Computed values

NaPSn (P63mc, hexagonal) was studied in the RPA on parting layers (on PBEsol's orbitals, with r2SCAN+rVV10's spacing and relaxation), where its exfoliation energy in the random phase approximation equals 64.8 meV/Å^2.

LiSbS2 (Pnma) was studied in the RPA on parting layers (on PBEsol's orbitals, with r2SCAN+D4's spacing and relaxation), where its exfoliation energy in the random phase approximation equals 46.3 meV/Å^2.

Within the RPA on parting layers (on PBEsol's orbitals, with r2SCAN+rVV10's spacing and relaxation), H2O8Sb2Sn (C2/m, monoclinic) is found to have an exfoliation energy in the random phase approximation of 48.4 meV/Å^2.

BeHN2ORe (Pm, monoclinic) was studied in the RPA on parting layers (on PBEsol's orbitals, with r2SCAN+rVV10's spacing and relaxation), where its exfoliation energy in the random phase approximation equals 69.1 meV/Å^2.

Li2H4TeO6 (C2/m) was studied in the RPA on parting layers (on PBEsol's orbitals, with r2SCAN+D4's spacing and relaxation), where its exfoliation energy in the random phase approximation equals 47.8 meV/Å^2.

Within the RPA on parting layers (on PBEsol's orbitals, with r2SCAN+rVV10's spacing and relaxation), H2MgO4Sn (C2/m, monoclinic) is found to have an exfoliation energy in the random phase approximation of 51.5 meV/Å^2.

Within the RPA on parting layers (on PBEsol's orbitals, with r2SCAN+rVV10's spacing and relaxation), Be3HN2O3Re (Pm, monoclinic) is found to have an exfoliation energy in the random phase approximation of 69.9 meV/Å^2.